Simulation summary

Calculations on BaSiS3 [P21/c] with r2SCAN+rVV10 yield a volume of 25.7 Å³ per atom.